Simulation summary

Calculations on H<sub>2</sub>(ads) → 2 H(ads) on Ru(0001) covered with 5.9 C<sub>2</sub>H<sub>5</sub> nm⁻² (1.02 nm² cell) with r2SCAN+rVV10//rev-vdW-DF2 (remark: the same calculation in rev-vdW-DF2 missed its lab check on clean surfaces' barriers; a stray imaginary mode, so a lower structure may lie near; an adsorbed state may be short-lived; getting through the layer probably has a higher barrier; no saddle, as the path falls straight to the products; the top lies below the separated reactants or products) yield an energy of the proposed path's top above the adsorbed reactant of -0.19 eV. Calculations on the reaction Ir(C2H4)2(Cp)* → Ir(cyclo[CCHCHCHCH])(C2H4)2* + H* on Ir(211) with rev-vdW-DF2 (remark: this method missed its lab check; it probably has a faster way to split; no saddle was found on the path) yield an energy of the proposed path's top above the adsorbed reactant of 0.52 eV and an energy of the proposed path's top relative to the gas-phase reactant of -3.15 eV.